Simulation summary

When the neutral Ca self-interstitial in CaLa5Au6 [C2/m, no. 12] (24 atoms per supercell, pure elements as reference) is calculated with HSE06 hybrid DFT (remark: doubtful: it includes the strain energy of another functional's geometry), the defect formation energy is 2.38 eV. When the neutral H interstitial in GaAl6As7 [I-4m2, no. 119] (28 atoms per supercell, pure elements as reference) is calculated with HSE06 hybrid DFT (remark: doubtful: it includes the strain energy of another functional's geometry), the defect formation energy is 2.13 eV. We ran PET-OMAD-S (machine-learned potential) on the neutral Se vacancy (site 1 of 8) in ordered Ta0.5Nb0.5WSe4 [P3m1, no. 156] (36 atoms per supercell, pure elements as reference) (remark: doubtful: it includes the strain energy of another functional's geometry) and found that its defect formation energy is 3.12 eV. We ran r²SCAN+SOC on the neutral Pt vacancy (site 1 of 2) in Ca8Pt5Au [I-4, no. 82] (28 atoms per supercell, pure elements as reference) (remark: doubtful: it includes the strain energy of another functional's geometry) and found that its defect formation energy is 1.25 eV. When a neutral H interstitial in CaAu2Ge2 [I4/mmm] (25-atom cell, from the pure elements) is calculated with r²SCAN+SOC (remark: doubtful: it includes the strain energy of another functional's geometry), the defect formation energy is 0.58 eV. When a neutral Si-on-Pt antisite defect (10-fold site) in Ca2Pt6Si3 [P31m, no. 157] (33 atoms per supercell, pure elements as reference) is calculated with OFR2 (remark: doubtful: it includes the strain energy of another functional's geometry), the defect formation energy is 0.63 eV. When a neutral Ga-on-Al antisite defect in ordered BaGa0.5Al0.5 [R3m, no. 160] (28 atoms per supercell, pure elements as reference) is calculated with r2SCAN meta-GGA, the defect formation energy is -0.38 eV. When the neutral Mg vacancy in ordered Rb0.5Na0.5MgBi [P4mm, no. 99] (24 atoms per supercell, pure elements as reference) is calculated with MACE-MPA-0 (machine-learned potential), the defect formation energy is 1.50 eV. We ran DFT (PBEsol) on a neutral Cu-on-Ga antisite defect (4-fold site) in Ca3Cu8Ga3 [P-1, no. 2] (28 atoms per supercell, pure elements as reference) and found that its defect formation energy is 0.73 eV. We ran MACE-MPA-0 (machine-learned potential) on a neutral Ti-on-Cu antisite defect in Ti2Rh3Cu [P-3m1, no. 164] (36 atoms per supercell, pure elements as reference) and found that its defect formation energy is -1.05 eV. We ran rVV10 on a neutral Se-on-Sn antisite in HfSn2Se6 [P-3m1] (36-atom cell, from the pure elements) and found that its defect formation energy is 1.41 eV. We ran HSE06 hybrid DFT on the neutral Ba vacancy in Ba3Bi4O12 [Im-3, no. 204] (38 atoms per supercell, pure elements as reference) (remark: doubtful: it includes the strain energy of another functional's geometry) and found that its defect formation energy is 8.20 eV. When the neutral Sn vacancy in Zn3Sn2O7 [Cmc21, no. 36] (48 atoms per supercell, pure elements as reference) is calculated with r2SCAN meta-GGA, the defect formation energy is 10.95 eV. We ran HSE06 hybrid DFT on the neutral H interstitial in ordered In2.5Ga0.5S4 [I-4, no. 82] (28 atoms per supercell, pure elements as reference) (remark: doubtful: it includes the strain energy of another functional's geometry) and found that its defect formation energy is 0.58 eV. When a neutral Sc interstitial in Sc6GeSe2S3 [C2/m] (36-atom cell, from the pure elements) is calculated with DFT (PBEsol), the defect formation energy is 4.28 eV. When the neutral H interstitial in In2Ga4AlSb7 [Imm2, no. 44] (28 atoms per supercell, pure elements as reference) is calculated with DFT-LDA (remark: doubtful: it includes the strain energy of another functional's geometry), the defect formation energy is 0.99 eV. When the neutral Sc vacancy in Sc2IrAl [Fm-3m, no. 225] (32 atoms per supercell, pure elements as reference) is calculated with MACE-MPA-0 (machine-learned potential), the defect formation energy is 0.20 eV. We ran r2SCAN meta-GGA on the neutral Zn vacancy in CaZn4Al2 [I4/mmm, no. 139] (28 atoms per supercell, pure elements as reference) and found that its defect formation energy is 0.12 eV. When the neutral Pt self-interstitial in Ba6PtAu2Zn [R3, no. 146] (30 atoms per supercell, pure elements as reference) is calculated with PET-OMat-S (machine-learned potential), the defect formation energy is -1.39 eV. We ran SG4 on the neutral W vacancy (site 1 of 7) in Ta4NbW11 [P-4m2, no. 115] (32 atoms per supercell, pure elements as reference) (remark: doubtful: it includes the strain energy of another functional's geometry) and found that its defect formation energy is 4.59 eV. When a neutral W-on-Mo antisite defect (site 1 of 2) in ordered W0.5Mo0.5STe [Pm, no. 6] (24 atoms per supercell, pure elements as reference) is calculated with MACE-MPA-0 (machine-learned potential) (remark: doubtful: it includes the strain energy of another functional's geometry), the defect formation energy is 0.34 eV. We ran SCAN on a neutral Si vacancy (site 8 of 12) in SnGeSi12 [R3m] (56-atom cell, from the pure elements) (remark: doubtful: it includes the strain energy of another functional's geometry) and found that its defect formation energy is 3.39 eV. We ran DFT (PBEsol) on the neutral S vacancy in Pb6S2Se3Te [P-1, no. 2] (36 atoms per supercell, pure elements as reference) and found that its defect formation energy is 2.18 eV. When the neutral C interstitial in Y2Sc2Ge2N [I4/mmm, no. 139] (35 atoms per supercell, pure elements as reference) is calculated with r²SCAN+SOC, the defect formation energy is 0.90 eV. We ran r2SCAN meta-GGA on the neutral Sb vacancy in Ti5Ge2Sb [I4/mcm, no. 140] (32 atoms per supercell, pure elements as reference) and found that its defect formation energy is 5.10 eV. When a neutral Cd vacancy (site 1 of 2) in Cd3Zn2Te5 [I-4m2] (30-atom cell, from the pure elements) is calculated with r2SCAN meta-GGA, the defect formation energy is 2.94 eV. When the neutral S vacancy (next to 1 Ag, 1 Sc and 2 Zr) in ScAgZrS4 [Imma, no. 74] (28 atoms per supercell, pure elements as reference) is calculated with PET-OMAD-S (machine-learned potential), the defect formation energy is 3.35 eV. We ran r2SCAN meta-GGA on the neutral Se vacancy (next to 2 Mo and 1 Sn) in SnMoSe4 [Cm, no. 8] (36 atoms per supercell, pure elements as reference) (remark: doubtful: it includes the strain energy of another functional's geometry) and found that its defect formation energy is 1.26 eV. When a neutral Ag-on-Sr antisite in Sr2AgAuO4 [C2/m] (24-atom cell, from the pure elements) is calculated with HSE06 hybrid DFT (remark: doubtful: it includes the strain energy of another functional's geometry), the defect formation energy is 7.07 eV. When a neutral Ca-on-Mg antisite in Ca2Mg6Y [P6/mmm] (27-atom cell, from the pure elements) is calculated with SevenNet-l3i5 (machine-learned potential), the defect formation energy is 0.46 eV. We ran r2SCAN meta-GGA on the neutral La vacancy in La2Pd2Bi [P4/mbm, no. 127] (30 atoms per supercell, pure elements as reference) and found that its defect formation energy is 3.40 eV. We ran r²SCAN+rVV10 on a neutral Al-on-As antisite defect in AlAsSe3 [C2/m, no. 12] (30 atoms per supercell, pure elements as reference) and found that its defect formation energy is -1.65 eV.